DFT results

Na2LiSbO4 [P-6m2] / r2SCAN meta-GGA (remark: doubtful: it includes the strain energy of another functional's geometry) / enthalpy of formation: -1.48 eV atom⁻¹
tetragonal Ag1 Pd1 Sn1 [No. 139] / r2SCAN meta-GGA / enthalpy of formation: -0.23 eV atom⁻¹
tetragonal Ni2 O6 W1 [No. 136] / PBE+U / enthalpy of formation: -1.47 eV atom⁻¹
monoclinic Hf1 O8 Ta3 [No. 12] / DFT (PBEsol) / enthalpy of formation: -2.93 eV atom⁻¹
PdNiGe [Amm2] / DFT (PBE) / enthalpy of formation: -0.39 eV atom⁻¹
BaCaMn2Bi4 [P4mm] / r2SCAN meta-GGA (remark: not the ground state; doubtful: it includes the strain energy of another functional's geometry) / enthalpy of formation: -0.46 eV atom⁻¹
tetragonal Cu1 N2 Rb1 Sc1 [No. 115] / DFT (PBEsol) (remark: doubtful: it includes the strain energy of another functional's geometry) / enthalpy of formation: -0.46 eV atom⁻¹
tetragonal C5 Nb1 Si4 [No. 119] / DFT (PBEsol) / enthalpy of formation: -0.04 eV atom⁻¹
tetragonal Ge1 V1 Zn2 [No. 123] / DFT (PBEsol) / enthalpy of formation: -0.04 eV atom⁻¹
orthorhombic In5 N8 Sc3 [No. 35] / PET-MAD-S 1.6 (machine-learned potential) / enthalpy of formation: -0.77 eV atom⁻¹
monoclinic Al1 C1 N2 Ta2 [No. 6] / r2SCAN meta-GGA / enthalpy of formation: -0.59 eV atom⁻¹
Ba3Re2MnO9 [P63/mmc] / PBE+U / enthalpy of formation: -2.59 eV atom⁻¹